Simulation summary

LAK with a full core hole on r²SCAN geometries run on amorphous phase of InGaZnO4 (3 K/ps quench), O atom (neighbours Ga at 1.85 Å (which has 4 O), In at 2.06 Å (5 O), In at 2.26 Å (5 O); 3.21 Å from the defect) at an O vacancy (charge 0; the missing O was bonded to 3 In and 1 Zn; nearest metals Zn at 1.7 Å, In at 1.8 Å, In at 2.6 Å, In at 3.1 Å and In at 3.3 Å), 1 eV broadening, energy scale calibrated to ZnO's measured peak (remark: not checked against measurements; a learned potential made the glass) finished: O K-edge XANES peak height (absolute cross section, peak 1 of 2) = 0.76 Mb, O K-edge XANES peak height (absolute cross section, 2nd of 2 peaks) = 1.05 Mb